formula & symmetry & theory & remark & ΔE_f [eV/atom] \\
\hline
Cd6S3SeTe2 & P3m1 & DFT-LDA & doubtful: it includes the strain energy of another functional's geometry & -0.50 \\
In3NP2 & P3m1 & r2SCAN meta-GGA & - & -0.12 \\
orthorhombic HfZr2Mn2Ge6 (hafnium zirconium manganese germanide) & Pmmn & DFT (PBE) & - & -0.43 \\
orthorhombic MnFe3 intermetallic & Cmmm & r2SCAN meta-GGA & doubtful & 0.68 \\
monoclinic HfPtS4 (hafnium platinum sulfide) & P2/m & DFT-LDA & doubtful: it includes the strain energy of another functional's geometry & -1.02 \\
Ba4Se3S & Pm-3m & DFT-LDA & - & -2.28 \\
tetragonal RuFe2Ni intermetallic & P4/mmm & DFT (PBE) & - & 0.14 \\
Hf3Si3As8 & C2 & rSCAN & doubtful: it includes the strain energy of another functional's geometry & -0.33 \\
monoclinic ZrSSe & P2_1/m & r2SCAN+D3(BJ) & - & -1.72 \\
cubic Hf3SnO8 (hafnium tin oxide) & P-43m & DFT-LDA & - & -3.40 \\
trigonal ZrAlN2 (zirconium aluminum nitride) & P-3m1 & SevenNet-l3i5 (machine-learned potential) & - & -1.02 \\
ScBiAl2O6 & P4/mmm & DFT (PBEsol) & - & -2.56 \\